First-principles data

When the aqueous cleavage of the Si-O bond of SiF2-O in the ring SiF2O(SiH2O)2 (a cluster model of strained SiO2) by acid hydrolysis with H3O⁺ (associative pathway, 3 additional explicit waters, etchant concentration 1 mol/L) is calculated with r2SCAN-D4/SMD//B3LYP-D4 (remark: this method missed its lab check; the change with temperature is unreliable; probably too high, as the hydronium must stay beside the bond), the log₁₀(k_TST/s⁻¹) per bond (80 °C, [etchant] = 1 M) is 1.0 and the log₁₀(k_TST/s⁻¹) per bond (160 °C, [etchant] = 1 M) is 1.5.
When an O atom (bonded to 1 In, 1 Ga and 3 Zn; 3.19 Å from the defect) at an O vacancy holding one H (charge +1; as H on metal; the missing O was bonded to 1 Ga and 3 Zn; nearest metals Zn at 1.8 Å, Zn at 1.9 Å, Zn at 2.6 Å, Ga at 3.0 Å and In at 3.4 Å) in amorphous form of InGaZnO4 is calculated with HSE06 on r2SCAN geometries (remark: such values missed their lab check; a learned potential made the glass), the ¹⁷O quadrupolar coupling constant C_Q is -2.81 MHz.
When gaseous RuF5⁻ (quintet, anion of: ruthenium pentafluoride) is calculated with ωB97M-V//ωB97X-D3(BJ) (remark: a ground state's spin is unsure), the electronic energy of the S = 1 state relative to the S = 2 state is 0.03 eV.
We ran HSE06-D3(BJ)//r2SCAN+rVV10 with a ωB97M-V cluster correction on the reaction Si-H* + MoO2Cl2 → Si-MoO2Cl* + HCl (ligand exchange on a hydrogen-ended surface) on Si(111):H with one H bonded to each outermost Si (periodic surface cell, 1.15 nm²) (remark: not checked against measurements) and found that its ΔE_ads before reaction (negative if bound) is -0.44 eV, its E(separated products) − E(separated reactants) is 0.39 eV, its reaction energy ΔE, separated reactants → adsorbed products (before desorption) is 0.17 eV and its energy needed to release the adsorbed product into the gas phase is 0.22 eV.
We ran r²SCAN on a Ga atom (bonded to 6 O; 3.71 Å from the defect) at an O vacancy (charge 0; the missing O was bonded to 1 In, 1 Ga and 2 Zn; nearest metals Zn at 1.6 Å, Zn at 1.7 Å, In at 2.1 Å, Ga at 2.9 Å and Ga at 3.7 Å) in amorphous In-Ga-Zn oxide (In:Ga:Zn = 1:1:2) (remark: not checked against measurements; a learned potential made the glass; includes a lasting rearrangement of the glass; with the core hole its sign may differ) and found that its initial-state gallium 1s core-electron binding energy minus its mean value in the film without defects is -0.54 eV and its change in the atom's initial-state Ga 1s binding energy on introducing the defect is 0.21 eV.
We ran r2SCAN+rVV10 on Mo(C6H6)2 adsorbed on amorphous HfO2 surface with an OH density of 6.7 nm⁻² (simulation cell cross-section 1.19 nm²) (remark: not checked against measurements; a structure isn't fully relaxed; one patch of a glass that a learned potential made) and found that its E_ads of the molecule (negative = bound) is -1.17 eV.
We ran r2SCAN+rVV10 on a surface Si atom (bonded to H and 3 O; level with the surface's top heavy atom; one of 4 alike) of α-cristobalite SiO2(101) with 4.9 Si-H per nm² and found that its internuclear distance of the silicon-hydrogen bond is 1.47 Å and its internuclear distance of the silicon-oxygen bond is 1.62 Å.
We ran scalar-relativistic ωB97M-V on an isolated neutral Sc–Sb atom pair (ΔE = E_pair − ΣE_atom, lowest electronic state identified) (remark: not checked against measurements) and found that its interatomic potential at 0.25 Å is 10958.2 eV, its interatomic potential at 0.3 Å is 7129.1 eV, its interatomic potential at 0.35 Å is 4806.8 eV, its interatomic potential at 0.4 Å is 3373.9 eV, its interatomic potential at 0.45 Å is 2450.1 eV and its interatomic potential at 0.5 Å is 1832.1 eV.
We ran r²SCAN on an O atom (bonded to 1 In, 1 Ga and 1 Zn; 3.31 Å from the defect) at an O vacancy (charge +2; the missing O was bonded to 1 In and 3 Zn; nearest metals In at 2.0 Å, Zn at 2.4 Å, Zn at 2.4 Å, Zn at 2.5 Å and Zn at 3.1 Å) in a-In–Ga–Zn–O with cation ratio In:Ga:Zn = 1:1:4 (remark: such values missed their lab check; a learned potential made the glass) and found that its ¹⁷O quadrupolar coupling constant C_Q is 4.84 MHz and its quadrupolar asymmetry is 0.14.
We ran r²SCAN on a neutral vacant Al site in Ni2Al3 (#164) (most favorable of the nonequivalent Al sites, with pure Al as the reference for the removed atom) (remark: not checked against measurements) and found that its ΔEf is 3.21 eV.
We ran transition-state theory with Eckart tunneling on ωB97M-V//ωB97X-D3(BJ) on the gas-phase reaction CoCp(CO) + SiH3OH → CoH(OSiH3)Cp(CO) (second reactant: a molecular model of a lone silanol, in its smallest model; surface modeled: silica) (remark: not checked against measurements; needs a change of spin, so may be far slower) and found that its log10 of the per-collision reaction probability for the singlet pathway at 100 °C in the high-pressure limit is -19.6, its log10 of the per-collision reaction probability for the singlet pathway at 200 °C in the high-pressure limit is -16.9, its log10 of the per-collision reaction probability for the singlet pathway at 300 °C in the high-pressure limit is -15.1 and its log10 of the per-collision reaction probability for the singlet pathway at 400 °C in the high-pressure limit is -13.8.
When HF2⁻ attack in aqueous solution that breaks the Si–Si bond of SiH-Si at a (111)-type corner of a ten-atom silicon cage passivated with hydrogen (associative pathway, 3 additional explicit waters, etchant concentration 1 mol/L) is calculated with r2SCAN-D4/SMD//B3LYP-D4 (remark: this method missed its lab check), the Gibbs free energy of the reactant complex relative to the separated reactants at 25 °C is 29.1 kJ mol⁻¹, the G_rel of the 1st TS (Si–F formation with 2-fold H transfer, 25 °C, separated reactants as reference) is 68.8 kJ mol⁻¹, the G(adduct intermediate) − G(separated reactants) at 25 °C is 61.0 kJ mol⁻¹, the G_rel(TS2) for Si-Si scission and H transfer (T = 25 °C, isolated reactants = 0) is 119.2 kJ mol⁻¹ and the Gibbs free energy of the product complex relative to the separated reactants at 25 °C is -24.0 kJ mol⁻¹.
We ran RPBE//rev-vdW-DF2 on the SiClI–TiSi2(131) adsorption system (Strukturbericht C54 substrate, Si/Ti termination, Miller indices in the a < b < c setting) (remark: the same calculation in rev-vdW-DF2 missed its lab check) and found that its formation energy referenced to gas-phase HCl, SiH4, HI and H2 is -2.80 eV.
We ran GGA-PBEsol on layered hexagonal ZnO (constrained planar) with 25% of the cations replaced by Mg in complete columns along the c axis (Zn36Mg12O48 cell at its equilibrium lattice parameters) (remark: not checked against measurements) and found that its lattice constant a is 3.443 Å and its lattice constant c is 4.373 Å.
We ran HSE on m-phase ZrO2 (P21/c) with a tin content of 12.5% of all cations (relaxed lattice parameters and positions (zero stress), one Zr28Sn4O64 SQS, no configurational averaging) (remark: not checked against measurements) and found that its mean high-frequency relative permittivity is 4.47.
When the reaction La* + F* + H2O(g) → La(OH)* + HF(g) at a top La atom (originally bonded to 9 F) on (0001) surface of LaF3 (1.33 nm^2 surface supercell) is calculated with RPBE//r2SCAN+rVV10 (remark: not checked against measurements), the ligand-uptake reaction energy is 0.68 eV.
We ran ωB97M-V/SMD//B3LYP-D4 on the intermediate of the aqueous Si(CH3)(OH)2-NHSiH3 + HF2⁻ reaction (Si–N cleavage, SiCN cluster model) (3 further explicit waters, etchant at 1 mol/L, associative path; at this point: adduct) and found that its Si-N Wiberg bond order (bond to the leaving group) is 0.30, its q_IAO(central Si) is 1.81 e, its q_IAO(leaving N) is -0.96 e and its Wiberg bond index of the newly formed Si–F bond is 0.52.
We ran scalar-relativistic PBE0 on an isolated pair of neutral Sb and Te atoms (lowest electronic state found, relative to the separate atoms) (remark: not checked against measurements) and found that its interatomic potential at 1.4 Å is 58.21 eV, its interatomic potential at 1.5 Å is 38.99 eV, its interatomic potential at 1.6 Å is 25.69 eV, its interatomic potential at 1.8 Å is 9.824 eV, its interatomic potential at 2 Å is 2.130 eV and its interatomic potential at 2.2 Å is -1.306 eV.
When a Zn atom (bonded to 3 O; to 4 O without the defect; 3.51 Å from the defect) at an O vacancy holding two H (charge +2; as one H on metal and a hydroxyl; the missing O was bonded to 1 In and 3 Zn; nearest metals In at 2.0 Å, Zn at 2.1 Å, Zn at 2.3 Å, Zn at 2.8 Å and Zn at 3.1 Å) in a-In–Ga–Zn–O with cation ratio In:Ga:Zn = 3:1:1 is calculated with LAK on r2SCAN geometries (remark: such values missed their lab check; a learned potential made the glass), the ⁶⁷Zn quadrupolar coupling constant C_Q is 54.9 MHz.
When the (011) surface of PtSi (Pnma) (outer planes as cut: Si2/Si2/Pt2/Pt2 at depths of 0.0/1.0/1.9/2.2 Å, axes: 5.7 × 3.6 × 6.0 Å) is calculated with optB88-vdW//rev-vdW-DF2 (remark: not checked against measurements; the surface reconstructs far from this termination), the surface energy (at mid-range chemical potentials) is 1.66 J/m².
When orthorhombic Pca2_1 Hf0.5Zr0.5O2 with Al and Ce on 6.25% and 3.12% of the cation sites and compensating V_O on 1.56% of the O sites (at zero stress, one Zr15Hf14Al2CeO63 SQS realization, spatially uniform switching, roles of polar and spacer layers exchanged) is calculated with r²SCAN (remark: the same calculation in r2SCAN+rVV10 missed its lab check; real films switch at far lower fields), the intrinsic coercive field from the maximum slope of the switching path, forward is 10.0 MV/cm and the theoretical intrinsic coercivity from the steepest slope of the polarization-reversal path, backward is 8.6 MV/cm.
When the gas-phase dissociative ionization e⁻ + RuF2(CO)2 → RuF(CO)2 + F⁺ + 2 e⁻ is calculated with r2SCAN-D4//ωB97X-D3(BJ) (remark: not checked against measurements; a ground state's spin is unsure), the Eth (thermochemical, 0 K) is 20.99 eV.
When Co(CH2CHCH2)(CO)3 adsorbed on Co/Si-terminated CoSi2(110) is calculated with detailed balance with unit sticking on r2SCAN+rVV10//rev-vdW-DF2 (remark: the same calculation in rev-vdW-DF2 missed its lab check on binding energies), the log10(k_des/s⁻¹) at 200 °C is 10.9, the log10(k_des/s⁻¹) at 300 °C is 11.9 and the log10(k_des/s⁻¹) at 400 °C is 12.6.
We ran optB88-vdW//rev-vdW-DF2 on the reaction CH3C(O)2CHC(CH3)O* → CH3C(O)2CHC(CH2)O* + H* on Ru(10-11) (remark: the same calculation in rev-vdW-DF2 missed its lab check) and found that its activation barrier relative to the adsorbed reactant is 0.35 eV.